First-principles data

When a vacant Si site near the interface of SiO₂ on 4H-SiC(11̄00) (3.7 Å past interface 1 into 4H-SiC, position bonded to 4 carbon atoms) is calculated with hybrid DFT (HSE06) (remark: one site in one model; shallow levels aren't counted; the defect moves or rebonds away from this site), the favored charge state with the Fermi energy at the 4H-SiC VBM is 2 e and the q at E_F = E_CBM (4H-SiC) is -3 e.